First-principles data

- ZnRhSr, thin (100)-oriented layer, about 9 Å thick (on the ordered crystal's own axes), with Ru for the outermost Rh: HSE06 net spin moment 0.17 μ_B/atom
- SnSi4C5 (P3m1), Ga_Si (site 1 of 4), 1 in 16: r²SCAN energy of substitution 1.95 eV
- Sn4InNi2Y4 (P-1), In_i^0, 33-atom cell, from the pure elements: r2SCAN+rVV10 E_form 1.64 eV
- RhPd7 (Fm-3m), Mn substituting for Rh, 1 in 4: MACE-MPA-0 (machine-learned potential) energy of substitution -1.13 eV
- PtNb5 (P-1): HSE06 average DOS within approximately ±0.4 eV of the Fermi level 0.609 states/eV per atom
- GaCu2NiSc4 (R-3m), (11-20)-oriented surface, 6.8 Å film: HSE06 calculated bandgap energy 0.00 eV
- Sr2Pd4GeAs3 (C222), La substituting for Sr, 1 in 6: r²SCAN energy of substitution -0.94 eV
- NbTiCN (P-6m2): HSE06 K_0 252 GPa